Simulation summary

Cu2O(100) with 5.6 bridging OH/nm² (model of native copper oxide), tricarbonyl(1,3-cyclohexadiene)ruthenium adsorbed, 1.43 nm² cell by r2SCAN+rVV10 -> minimum interatomic distance between O of the adsorbed molecule and H of the substrate surface 2.20 Å, Bader net charge of the adsorbate -0.02 e
stack of amorphous Al2O3 on β-Ga2O3(-201), interface 2 by r2SCAN meta-GGA (remark: one small model of the interface; the same calculation in HSE06 missed its lab check) -> valence band offset (VBM of β-Ga2O3 less that of amorphous Al2O3) -0.67 eV, conduction band offset (CBM of amorphous Al2O3 less that of β-Ga2O3) 2.02 eV
an O dangling bond (backed by one Hf) with F in place of the O near the interface of amorphous HfO2 on monolayer WSe2, 1.3 Å into the amorphous HfO2 from interface 1 by HISS (remark: one site in one model; shallow levels aren't counted) -> charge state of lowest formation energy for EF from Ev to Ec of monolayer WSe2 0.00 e
Mo (molybdenum) [Im-3m, no. 229], self-supporting film (orientation (110), thickness 0.67 nm), 3 atomic layers, with 7.1 Cl atoms/nm² adsorbed in an ordered layer on the top face by r2SCAN meta-GGA (remark: not checked against measurements; the adsorbed atoms are so close that they probably repel and overlap) -> E_ads per Cl atom (vs. ½ Cl2, negative = exothermic, ZPE excluded) -2.87 eV
cerium-doped o-HfO2 (Pbcn), dopant content 6.25% of cation sites, clamped to the polar phase's (111) plane at +1% biaxial strain, in its own lowest orientation, one quasi-random Hf30Ce2O64 cell by HSE06 on r2SCAN+rVV10 geometries (remark: not checked against measurements) -> ΔE relative to the polar Pca2_1 film 25.3 meV per formula unit
bare Ru(0001), reaction RuO4 → RuO3* + O* at a full inhibitor layer of iodoethane (bound by EtI → C2H4* + I* + ½ H2; 2.5 per nm²), 1.57 nm² cell, gas at 10 Pa by transition-state theory on r2SCAN+rVV10 (remark: not checked against measurements; from a constrained structure, not a true saddle; the inhibitors move aside, over an unknown barrier; with estimated vibrations) -> log10(k_−1/s⁻¹) for the reverse step at 250 °C 8.8, log10 of the reaction probability per surface collision at 250 °C 0.0
formation of the NH3⁺/InH3⁻ ion pair in electron collisions with free InH3(NH3) molecules by r2SCAN-D4//ωB97X-D3(BJ) (remark: not checked against measurements) -> minimum energy thermochemically required for the reaction at 0 K 10.02 eV
clean Cu(111), reaction RuO4 → RuO3* + O* at a full inhibitor layer of 1,3-dimethylimidazol-2-ylidene (bound by IMe → C5H7N2* + ½ H2; 3.4 per nm²), less one molecule per cell,, 1.48 nm² cell, gas at 10 Pa by transition-state theory on r2SCAN+rVV10 (remark: not checked against measurements; the inhibitors move aside, over an unknown barrier; the product can fall back, so it assumes a further step that takes 1 s; with estimated vibrations) -> log10 of the site-normalised net rate (s⁻¹) at 150 °C, parallel reactions not considered -4.5, log10 of the site-normalised net rate (s⁻¹) at 250 °C, parallel reactions not considered -3.5, log10 of the site-normalised net rate (s⁻¹) at 350 °C, parallel reactions not considered -2.8
gas-phase dissociative electron attachment e⁻ + nBu → C2H5⁻ + C2H4, parent molecule: butyl radical by B2GP-PLYP-D3(BJ)//ωB97X-D3(BJ) (remark: not checked against measurements) -> minimum energy thermochemically required for the reaction at 0 K 1.25 eV
cluster of 3 Ti atoms on the clean Ta termination of θ-TaN(0001), lowest form found, unreacted with the surface by RPBE (remark: the same calculation in r2SCAN+rVV10 missed its lab check) -> island binding energy per atom with respect to well-separated adatoms (> 0 if bound) 0.08 eV, E_(N−1) + E1 − EN (adsorbed clusters and isolated adatom) 0.40 eV, formation energy per atom relative to the bulk metal -0.13 eV, average binding energy per atom of the supported cluster, free-atom reference (positive = bound) 4.94 eV
CH3CH2CHC(ads) → CH3CHCHC(ads) + H(ads) on the Rh(211) surface by harmonic transition-state theory on rev-vdW-DF2 (remark: this method missed its lab check on barriers) -> log10(kf/s⁻¹) at 200 °C 11.9, log10(kf/s⁻¹) at 300 °C 12.0, log10(kf/s⁻¹) at 400 °C 12.1, common logarithm of the rate constant of the back reaction in s⁻¹ per site, at 300 °C and unit coverages 7.0
gaseous In(NCO)2, name: bis(isocyanato)indium by B2GP-PLYP-D3(BJ)//ωB97X-D3(BJ) (remark: not checked against measurements) -> vertical ionization potential 9.01 eV, first adiabatic ionization energy 8.13 eV, EA_v 2.95 eV, adiabatic electron affinity EA_ad 3.61 eV, negative-ion vertical detachment energy 4.14 eV
α-quartz silica, H_i–Al_Si, charge 0 by r2SCAN meta-GGA -> Bader atomic charge at a single O site (distance to defect centre: 0.9 Å) -1.54 e, Bader atomic charge at a single O site (distance to defect centre: 1.8 Å) -1.61 e, Bader atomic charge at a single O site (distance to defect centre: 2.4 Å) -1.62 e, Bader atomic charge at a single Si site (distance to defect centre: 2.5 Å) 3.23 e, Bader atomic charge at a single O site (distance to defect centre: 2.6 Å) -1.61 e, Bader atomic charge at a single O site (distance to defect centre: 3.0 Å) -1.62 e
a-InGaZnO4 obtained at a quenching rate of 3 K ps⁻¹, H atom (of a hydroxyl; nearest O at 0.987 and 1.79 Å; its O has Ga at 1.97 Å (which has 5 O), In at 2.14 Å (5 O)) at an O vacancy holding two H (charge +2; as one H on metal and a hydroxyl; the missing O was bonded to 3 In and 1 Zn; nearest metals In at 2.1 Å, In at 2.1 Å, In at 2.6 Å, Zn at 2.7 Å and Ga at 3.2 Å) by HSE06 on r2SCAN geometries (remark: such values missed their lab check, which had only other elements; a learned potential made the glass) -> C_Q(²H) 0.228 MHz, electric field gradient asymmetry parameter 0.06
a-InGaO (In:Ga = 1:1), O atom (bonded to 3 In and 1 Ga; 3.41 Å from the defect) at interstitial H (charge -1; as a hydroxyl; nearest metals In at 2.7 Å, In at 2.7 Å, Ga at 2.9 Å, In at 3.0 Å and In at 3.0 Å) by r2SCAN meta-GGA (remark: such values missed their lab check; a learned potential made the glass; metals trap two of the electrons, and in HSE06 such forms are almost never as stable as charge +1) -> ¹⁷O QCC (C_Q) -1.74 MHz, electric field gradient asymmetry parameter 0.53
AlN (aluminum nitride) [P63mc, no. 186], ordered alloy with Ga substituting for 1 of 8 Al atoms, wurtzite structure, neutral Al7GaN8 cell of symmetry P3m1, in tension along [0001], other stresses relaxed by r2SCAN meta-GGA -> true stress at 1% elongation 3.60 GPa, true stress at 2.5% elongation 9.11 GPa, true stress at 5% elongation 18.2 GPa, true stress at 7.5% elongation 26.7 GPa, true stress at 10% elongation 34.0 GPa, true stress at 12.5% elongation 39.3 GPa
one Pd atom on a free-standing 1H-MoS2 monolayer with an S tetravacancy, two adjacent sites vacant in both the top and bottom faces, at the transition state for passing through by r2SCAN+rVV10 -> out-of-plane distance from the center plane of the sheet 0.26 Å, Bader charge of Pd -0.58 e, local magnetic moment on the Pd atom from Hirshfeld partitioning 0.01 μB, total magnetic moment 0 μB, shortest Pd–Mo distance d_min 2.33 Å, energy required to deform the sheet 2.99 eV
Cu_Ru defect 4.2 Å beneath the Al/Ru-terminated (110) surface of RuAl by rev-vdW-DF2 -> h_Cu above the clean-surface top atomic plane -4.21 Å, Cu off-centering distance 0.01 Å, shortest Cu–Al distance 2.63 Å, shortest Cu–Ru distance 2.92 Å, Bader charge on Cu -0.71 e, maximum displacement of the host atoms 0.06 Å
fcc lead by r2SCAN with spin–orbit coupling (remark: not checked against measurements; the lattice has imaginary phonons at 295 K in one or more functionals) -> Fermi surface area (both spin channels included) 35.4 Å⁻², mean Fermi velocity vF 13.4 ×10⁵ m/s, density of states at the Fermi level 0.526 states/(eV atom)
bixbyite indium(III) oxide, N_i, charge +3, C2 symmetry, local vibrational mode: the 3rd highest of 3 by r2SCAN meta-GGA (remark: its lab check passed, but had no case like this) -> harmonic ¹⁴N → ¹⁵N isotope shift for the defect N atom -4.2 cm⁻¹
gaseous SiF(NH2)⁻, doublet, anion of: amidofluorosilicon by ωB97X-D3(BJ) (remark: the ion is at best metastable) -> silicon–fluorine distance 1.712 Å, silicon–nitrogen distance 1.814 Å, F–Si–N interatomic angle 100 deg
net deposition reaction MoCl5 (g) + 13⁄2 SiH2I2 (g) -> MoSi2 (s) + 5⁄4 SiCl4 (g) + 13⁄4 SiI4 (g) + 13⁄2 H2 (g) by ωB97M(2) with measured sublimation enthalpies and rev-vdW-DF2's formation energy of the solid (remark: the same calculation in ωB97M-V missed its lab check) -> ΔrH(298 K) -6.30 eV
N adatom layer on the Si/Ti-terminated TiSi2(131) slab (Strukturbericht C54, bulk lattice parameters a < b < c), 1.11 nm² cell by optB88-vdW//rev-vdW-DF2 (remark: not checked against measurements; lies above a mixture of thinner and denser layers in rev-vdW-DF2) -> average formation energy per adsorbate at a coverage of 5.4 nm⁻², relative to gas-phase N2 -1.31 eV
H3O⁺-mediated Si–N hydrolysis in the SiN_x cluster model Si(NH2)2F-NHSiH3 in aqueous acid, 6 further explicit waters, etchant at 1 mol/L, associative path by ωB97M-V/C-PCM//B3LYP-D4 (remark: this method missed its lab check) -> Gibbs free energy of the product complex relative to the separated reactants at 25 °C -93.0 kJ mol⁻¹